Simulation summary

compound; symmetry; case; theory; remark; ΔE_f [eV]
Nb4FeP; P4/mcc; neutral P-on-Fe antisite, 24-atom cell, from the pure elements; HSE; doubtful: it includes the strain energy of another functional's geometry; -4.84
ZrS2I2; C2/m; neutral I_S (site 1 of 2), 30-atom supercell, referenced to the pure elements; HSE06+D3(BJ); doubtful: it includes the strain energy of another functional's geometry; 0.76
CaCr2HfO6; R3; neutral Ca vacancy, 40-atom cell, from the pure elements; HSE; doubtful: it includes the strain energy of another functional's geometry; 9.03
Ti5Ni5Ge6; Pm; neutral Ge_Ni (site 2 of 4), 32-atom supercell, referenced to the pure elements; DFT-LDA; doubtful: it includes the strain energy of another functional's geometry; -0.15
Sr2MgAu4Si3; P-4m2; neutral V_Mg, 40-atom supercell, referenced to the pure elements; MS-B86bl; doubtful: it includes the strain energy of another functional's geometry; 0.77
Y3In3Ga2N8; Pm; neutral V_In (site 3 of 3), 32-atom supercell, referenced to the pure elements; r²SCAN; -; 6.11
La2Ru2GeSi; P4mm; neutral Ru_i, 24-atom supercell, referenced to the pure elements; HSE; doubtful: it includes the strain energy of another functional's geometry; 1.05
Hf3PdNiSi3; Amm2; neutral V_Hf (next to 6 Hf, 4 Ni and 5 Si), 48-atom supercell, referenced to the pure elements; DFT-LDA; doubtful: it includes the strain energy of another functional's geometry; 4.22
V3Co13; Amm2; neutral Vac_Co (site 6 of 7), in the vanadium-rich limit, using a cell of 32 atoms; r²SCAN; doubtful; 1.83
HfSn3S3Se5; P3m1; neutral Sn_Se (site 3 of 5), 36-atom supercell, referenced to the pure elements; optB88-vdW; doubtful: it includes the strain energy of another functional's geometry; 0.29
Ti2NbAl9; Immm; neutral N_i, 36-atom supercell, referenced to the pure elements; GGA-PBEsol; -; -0.78
CdZn5S3Se3; R3; neutral V_S (site 2 of 3), 24-atom supercell, referenced to the pure elements; SG4; -; 3.55
GeSi4C4Sn; Cm; neutral C-on-Si antisite (4-fold site), 30-atom cell, from the pure elements; DFT-LDA; doubtful: it includes the strain energy of another functional's geometry; 4.13
Rb2PdPtO4; Pm; neutral V_Rb (next to 6 O and 3 Pt), 32-atom supercell, referenced to the pure elements; HSE; doubtful: it includes the strain energy of another functional's geometry; 3.39
Mg2LaZn4; I4/mmm; neutral La_i, 28-atom supercell, referenced to the pure elements; optB86b-vdW; doubtful: it includes the strain energy of another functional's geometry; 4.81
In2PAs; Pm; neutral As vacancy (site 1 of 3), 24-atom cell, from the pure elements; r2SCAN+rVV10; doubtful: it includes the strain energy of another functional's geometry; 2.82
Bi2InSe4I; C2/m; neutral Bi_i, 24-atom supercell, referenced to the pure elements; r²SCAN; -; 2.05
HgZn4S2Te3; Cm; neutral Hg_Zn (site 2 of 4), 30-atom supercell, referenced to the pure elements; PET-MAD-S 1.6+D3(BJ) (machine-learned potential); -; 1.11
PuNTe; P4/nmm; neutral Pu vacancy, 24-atom cell, from the pure elements; SevenNet-l3i5 (machine-learned potential); doubtful: it includes the strain energy of another functional's geometry; 7.84
PtPd6Ag; P4/mmm; neutral Pt_Pd (next to 2 Ag, 8 Pd and 2 Pt), 32-atom supercell, referenced to the pure elements; HSE; doubtful: it includes the strain energy of another functional's geometry; -0.04
Y2NiAl8; P4/mmm; neutral V_Al (site 3 of 3), 33-atom supercell, referenced to the pure elements; GGA-PBEsol; -; 1.62
TiIrGe; P-62c; neutral Ge_Ir (10-fold site), 36-atom supercell, referenced to the pure elements; PET-MAD-S 1.6 (machine-learned potential); -; 1.87
W2Si; I4/mcm; neutral V_W, in the silicon-rich limit, using a cell of 24 atoms; GGA-PBEsol; -; 1.71
AgCu4Zn8; C2/m; neutral V_Zn (site 3 of 4), 26-atom supercell, referenced to the pure elements; DFT-LDA; doubtful: it includes the strain energy of another functional's geometry; 1.42
Sn4SiGe5; Cm; neutral V_Ge (site 4 of 5), 30-atom supercell, referenced to the pure elements; SevenNet-0 (machine-learned potential); -; 0.52
Ga2Al6As5Sb3; Cm; neutral Sb-on-As antisite (site 4 of 5), 48-atom cell, from the pure elements; vdW-DF3-opt1; doubtful: it includes the strain energy of another functional's geometry; 0.56
ZrTi2SnS8; P2/m; neutral Sn-on-Ti antisite (site 2 of 2), 24-atom cell, from the pure elements; r2SCAN+D3(BJ); -; 3.33
PdF3; R-3c; neutral Pd vacancy, 32-atom cell, Pd-rich; TPSS; doubtful: it includes the strain energy of another functional's geometry; 3.31
LaCu5; F-43m; neutral Cu vacancy (16-fold site), 24-atom cell, La-rich; HSE; doubtful: it includes the strain energy of another functional's geometry; 0.82
Pb5HgTe6; C2/m; neutral V_Pb (site 3 of 3), 36-atom supercell, referenced to the pure elements; optB86b-vdW; doubtful: it includes the strain energy of another functional's geometry; 1.82
PtAu2Cu3; C2/m; neutral O_i, 36-atom supercell, referenced to the pure elements; MACE-MPA-0 (machine-learned potential); -; 0.56
Sr2SiS4; Ama2; neutral Li interstitial, 28-atom cell, from the pure elements; GGA-PBEsol; doubtful; 0.27